Experiment gives Cu3SbSe4 (I-42m) a linear thermal expansion coefficient of 12.4 10⁻⁶/K (300 K). permingeatite (Cu3SbSe4) was studied in r2SCAN, where its fraction of the positive contribution to thermal expansion canceled by modes with negative Grüneisen parameters at 300 K (r2SCAN) equals 14 %, its r2SCAN full-QHA average linear CTE at 300 K equals 11.8 ppm/°C and its adiabatic compression heating coefficient at 300 K calculated with the r²SCAN functional equals 5.57 K/GPa.